DFT results

C6H4BBrO2 in C2/c, ε_biax = -1.5% in the (001) plane
functional: LDA
remark: doubtful
direction-averaged hole mass mh (harmonic mean): 2.992 m₀

Cs4Ag2PAs in Amm2, (100) plane strained biaxially by +1.6%, remaining dimensions unchanged
functional: r2SCAN
direction-averaged hole mass mh (harmonic mean): 1.283 m₀
energy relative to the unstrained structure: 2.276 meV atom⁻¹
average of the two in-plane principal stresses (tension taken as positive): 0.666 GPa

RbKSrCr2O8 in R3m, (0001) plane strained biaxially by +4.5%, remaining dimensions unchanged
functional: HLE16
remark: doubtful
direction-averaged hole mass mh (harmonic mean): 5.506 m₀

Si3Ge5O16 in P1, at 6 GPa
functional: TPSS
direction-averaged hole mass mh (harmonic mean): 3.733 m₀